[r2SCAN with half a core hole] a-InGaZnO4, O atom (neighbours Ga at 1.85 Å (which has 4 O), Zn at 1.97 Å (5 O), In at 2.12 Å (5 O)), defect-free, quenched sample 3, 1 eV broadening, energy scale calibrated to ZnO's measured peak (remark: such values missed their lab check; a learned potential made the glass): X-ray absorption onset E_onset at the O K edge (0.25 Mb criterion) = 531.84 eV, normalized first moment of the O K-edge XAS spectrum over 528–548 eV = 538.72 eV, X-ray absorption peak energy E_p (O K edge, 1st of 3 peaks) = 534.8 eV, photon energy of O K-edge absorption peak 2 of 3 = 539.9 eV, E_peak (O K-edge absorption, peak 3 of 3) = 545.1 eV
[ωB97M-V//r2SCAN+rVV10] (110) face of silicon in which every outermost atom carries one hydrogen atom, reaction Si-H* + BCl3 → Si-BCl2* + HCl, 1.25 nm² cell (remark: r2SCAN+rVV10 missed its lab check on barriers): activation energy E_a referenced to the adsorbed state = 2.25 eV, saddle-point energy relative to the isolated reactants = 1.91 eV
[PBE0-D3(BJ)//ωB97X-D3(BJ)] e + Si(NCO) → Si+ + NCO- + e (ion-pair production, gas phase) (remark: not checked against measurements): minimum energy thermochemically required for the reaction at 0 K = 9.48 eV
[r2SCAN+rVV10] a rearranged form of amorphous SiO2 with OH, after replacing 1.4 OH per nm² by Cl, 1.45 nm² cell (remark: one patch of a glass that a learned potential made): mean QTAIM (Bader) atomic charge of added Cl bonded to 1 Si = -0.78 e, d(Cl-Si), mean for added Cl bonded to 1 Si = 2.019 Å
[r2SCAN molecular dynamics] initially bare TiN(100), then modified (N replaced by O: 1.4 per nm²), recoil ejection of TiO from the surface, kick along the outward normal to the group TiO as a whole with ligands that it shared with its neighbours, which has 4 Ti-N and 4 O-Ti bonds to the surface and whose Ti lies 0.20 Å below the highest atom, 0.71 nm² cell at 0 K, one trajectory after a recoil of 11.17 eV: magnetic moment summed over the atomic spheres of the TiO at 109.96 fs = 1.36 μB, magnetic moment summed over the atomic spheres of the TiO at 139.62 fs = 1.21 μB
[B3LYP-D4/C-PCM] the second intermediate in the aqueous cleavage of the Si-O bond of SiH(OSiH3)2-OSiH3 (a cluster model of hydrogen silsesquioxane) by HF, 3 further explicit waters, etchant at 1 mol/L, associative path; at this point: adduct: distance between the central Si and the leaving O = 1.955 Å, internuclear separation R(Si–F) of the new bond = 1.703 Å, bond angle between the newly attached and departing groups = 178 degrees
[HSE06] 4H-silicon carbide, Si-site Zn, 4H polytype, charge +1, spin 3/2, on the hexagonal site of Si, about C3v symmetry, nucleus: C with 4 Si at 1.88 to 1.90 Å, 2.95 Å from the atom with the most spin, mean of 3 alike: ¹³C Fermi contact term a = 2.79 MHz, ¹³C anisotropic hyperfine parameter b (A∥ = a + 2b) = 1.65 MHz, local spin population from Voronoi analysis = 0.045 electrons, net s-electron spin within the atom's projector augmented-wave sphere = 0.002 electrons, PAW-sphere p spin population of the atom = 0.027 electrons
[LAK on r2SCAN geometries] amorphous In-Ga-Zn-O (In:Ga:Zn = 5:1:3), In atom (neighbours O at 2.06, 2.11, 2.13, 2.14 and 2.33 Å; nearest metal In at 3.16 Å; 5.13 Å from the defect) at an O vacancy (charge +1; the missing O was bonded to 1 Ga and 2 Zn; nearest metals Ga at 1.8 Å, Zn at 2.0 Å, Zn at 2.2 Å, In at 2.9 Å and Ga at 3.4 Å) (remark: a learned potential made the glass; this form is never the stable one in HSE06): s-channel spin population in the atom's projector augmented-wave sphere = 0.002 electrons, atomic p spin population (PAW sphere) = 0.001 electrons, d-orbital spin population in the atom's PAW sphere = 0.001 electrons
[r2SCAN+rVV10] AlN (wurtzite), Mg content 12.5% and Ge content 12.5% of cation sites, stress-free, one quasi-random Al36Mg6Ge6N48 cell, single domain (remark: this method missed its lab check): piezoelectric strain constant d33 = 5.3 pm/V, piezoelectric strain constant d31 = -2.2 pm/V, piezoelectric strain constant d15 = -3.0 pm/V, d33,f piezo coefficient of a clamped thin film (c-axis direction) = 4.04 pm/V
[PBEsol] wurtzite GaN with 16.7% Gd on the cation sublattice, (0001) film at +1% biaxial strain, one quasi-random Ga40Gd8N48 cell (remark: not checked against measurements): a-axis lattice constant = 3.326 Å, c-axis lattice parameter = 5.229 Å
[PBEsol + defect scattering theory] orthorhombic palladium monosilicide [Pnma], off-center N on Pd's site (remark: not checked against measurements): direction-averaged residual resistivity per atomic percent in the dilute limit = 28.7 μΩ cm per at.%
[r2SCAN+rVV10] a free-standing (010) film of 6 cation layers cut from monoclinic (P21/c) ZrO2, with 2 HF taken up on each face per 27 Å² cell (remark: not checked against measurements): mean cation–anion bond length in cation layer 1 (numbered from the surface, average of the two faces) = 2.119 Å, mean cation–anion bond length in cation layer 2 (numbered from the surface, average of the two faces) = 2.145 Å, mean cation–anion bond length in cation layer 3 (numbered from the surface, average of the two faces) = 2.142 Å
[r2SCAN on HSE06 geometries] wurtzite gallium(III) nitride [P63mc], N-on-Ga antisite defect, charge +1, spin 1/2, about C3v symmetry, nucleus: N with 3 Ga at 1.87 Å, 2.5 Å from the atom with the most spin: e²Qq/h (¹⁴N) = -0.64 MHz, local spin population from Voronoi analysis = 0.214 electrons
[r2SCAN] cubic ruthenium aluminide [Pm-3m], Al-on-Ru antisite defect: ΔV_rel, 216-site supercell = 3.0 Å³, distance from the point-defect atom to the closest aluminum atom = 2.72 Å, Q_Bader(Al), defect atom = 0.77 e
[ωB97X-D3(BJ)] first-order saddle point on the gas-phase ligand-exchange pathway from ZrCl4 + Zn(C2H5)2 to Zr(C2H5)Cl3 + Zn(C2H5)Cl, singlet path: bond-forming Zn···Cl distance = 2.43 Å, Mayer's bond order for the nascent zinc-chlorine bond = 0.43
[ωB97X-D3(BJ)] gaseous MoO2Cl(OtBu)⁺, doublet, cation of: (tert-butoxo)chlorodioxomolybdenum: ZPVE = 3.589 eV
[HISS] Ga DB backed by three N atoms near the interface of Si3N4 with the polar faces of GaN, 0.6 Å into the GaN from interface 1, the Ga face, (0001), of GaN against Si3N4, total charge 0, reaction: among the atoms of Ga-H + HF, a step that breaks Ga-H, Ga-F, Si-F and N-H and forms Ga-F and H-H (remark: one path at one site in one model; a more direct path may be much lower; not checked against measurements): energy of the activated complex (ref. charge-neutral passivated site alone and free HF) = 0.96 eV
[rev-vdW-DF2] B2 adsorbed on Al/Sc-terminated Al3Sc(111) (remark: the surface itself rearranges; an adsorbed atom has sunk below the surface): Bader charge on the adsorbate (net) = -3.89 e, work function change upon adsorption at one adsorbate per 1.16 nm² = 0.00 eV, highest harmonic wavenumber of the adsorbate = 844 cm-1
[LAK on r2SCAN geometries] amorphous In-Ga-Zn oxide (In:Ga:Zn = 5:1:6), O atom (bonded to 2 In and 2 Zn at 2.00 to 2.21 Å), defect-free, quenched sample 3 (remark: such values missed their lab check; a learned potential made the glass): C_Q (e²qQ/h) of ¹⁷O = 3.05 MHz
[HSE06] beta-Ga2O3 [C2/m], F on O's site next to a vacancy of Ga, charge 0, spin 1, on the Ga site with 4 O at a mean 1.84 Å and the O site with 3 Ga at a mean 1.91 Å, about C1 symmetry, nucleus: O with 3 Ga at 1.86 to 2.01 Å, 4.91 Å from the atom with the most spin: oxygen-17 hyperfine interaction tensor eigenvalue closest to zero = 12.2 MHz, intermediate-magnitude principal value of the ¹⁷O hyperfine tensor = 12.6 MHz, ¹⁷O A-tensor eigenvalue of largest magnitude = -108 MHz, core-polarisation term of the isotropic ¹⁷O HFCC = 34.7 MHz
[PBEsol] rutile-structured TiO2 with 1 magnesium substituted for titanium and 1 missing oxygen atom per 8 formula units, lowest arrangement found, (110) film clamped to the lattice of RuO2, space group P1 (remark: not checked against measurements; for one orientation of the dopants): strain energy with respect to the stress-free structure = 56.3 meV per formula unit, mean in-plane stress (positive for tension) = 0.0 GPa, in-plane strain imposed via the basal lattice parameter (positive = tensile) = -3.11 %, in-plane strain imposed via lattice parameter c (positive = tensile) = 4.05 %
[HSE06 (partly with r2SCAN force constants) + T-matrix and Boltzmann transport] cubic carbon [Fd-3m], substitutional Au dopant, charge -1, 2 unpaired electrons, no free-carrier scattering (remark: the same calculation in r2SCAN missed its lab check on dopants that give free carriers; leaves out scattering by the defect's spin or reorientation; rough, as its spin state depends on the k-points): number density of defects degrading the 300 K lattice thermal conductivity by 10% = 2.7e+17 cm^-3, number density of defects degrading the 300 K lattice thermal conductivity by 50% = 8.3e+18 cm^-3
[rev-vdW-DF2] Ti(N(CH3)2)Cl adsorbed on Al-terminated γ-TiAl(110) (remark: this method missed its lab check): E_form (ref. Ti(s), CH4(g), NH3(g), HCl(g), H2(g)) = -1.39 eV
[r2SCAN on r2SCAN+rVV10 geometries] H-covered Ru(0001) (θ = 1 ML, fcc sites), C atom (in C11H24HfN3, which has no bond to the surface; bonded to 3 H and N; 3.9 Å above the adsorbate-free surface's top heavy atom) of reacted HfCp(NMe2)3 (turned into C11H24HfN3 (with H from the slab, with no bond to the surface)), coverage 0.99 per nm² (remark: other products may be lower): ground-state Bader charge of C = 0.36 e
[r2SCAN] zinc-blende gallium(III) arsenide [F-43m], W in an interstitial position, charge 0 (remark: such values missed their lab check, which had only other elements; one k-point can split like atoms by about 0.3 eV): mean initial-state Ga 2p binding energy shift of 4 atoms at 2.6 Å from the defect centre, relative to the pristine crystal = -0.30 eV, mean initial-state Ga 2p binding energy shift of 5 atoms at 4.7 Å from the defect centre, relative to the pristine crystal = -0.02 eV
[HISS] nitrogen-on-oxygen substitutional defect in amorphous indium-gallium-zinc oxide (In:Ga:Zn molar ratio of 1:3:2), at an O site originally bonded to Ga at 1.85 Å, Ga at 1.87 Å, Ga at 1.89 Å (remark: a learned potential made the glass; not checked against measurements, and a related check on crystals missed; a single hole may be bound too weakly; one site in one model): effective electron correlation energy (U) = 0.13 eV
[r2SCAN] Cu substituting for Rh at the Σ5 (310)[001] symmetric tilt grain boundary in CsCl-type RhAl, substituting for Rh 1.3 Å from the boundary plane, one solute atom per 0.84 nm² (remark: not checked against measurements): E_seg vs. substitutional solute in bulk RhAl (E_seg < 0: segregation favored) = -1.08 eV
[RPBE on r2SCAN+rVV10 geometries] single chromium adatom on suspended monolayer PtSe2 (1T polytype) without defects (remark: not checked against measurements; may not be converged; a trap on the path costs more to leave; assumes that the spin changes freely): penetration barrier through the sheet from the landing site = 0.22 eV
[scalar-relativistic r2SCAN] neutral Mn atom interacting with a neutral Hg atom in vacuum, lowest electronic state found, head-on collision, by centre-of-mass energy (remark: not checked against measurements): minimum approach distance at an energy of 1000 eV = 0.653 Å, minimum approach distance at an energy of 3000 eV = 0.4725 Å
[r2SCAN-D4/SMD//B3LYP-D4] aqueous oxidation of the Si-Si bond of SiH-Si under the dimer of a nine-atom cage cut from Si(100) and capped with H (a cluster model of silicon) by HO2⁻, 3 further explicit waters, etchant at 1 mol/L, multistep oxidation (remark: this method missed its lab check; the change with temperature is unreliable): log10 of the reaction rate per bond in 1/s from the Eyring equation at 80 °C with 1 M etchant = 7.3
[r2SCAN] 4H-SiC (P63mc) at a substitutional B doping level of 3.8×10²⁰/cm³ (0.781% of Si lattice sites), periodic array of neutral dopants, site beside 4 C (hexagonal), at the undoped r2SCAN lattice, site symmetry 3m (remark: the same calculation in HSE06 missed its lab check; another form is close in energy, and other methods may prefer it): SOC correction to m*_opt for the undoped host with rigid bands filled to the same hole density = 1 %
[LAK on r2SCAN geometries] amorphous In-Ga-Zn oxide (In:Ga:Zn = 1:1:4), Ga atom (bonded to 4 O; 3.99 Å from the defect) at interstitial H (charge -1; as H on metal; nearest metals Zn at 1.6 Å, Zn at 1.7 Å, Zn at 2.9 Å, Ga at 3.2 Å and In at 3.5 Å) (remark: such values missed their lab check; a learned potential made the glass; usually not the lowest form at this charge; includes a lasting rearrangement of the glass): ⁷¹Ga quadrupole coupling constant (C_Q) = -17.9 MHz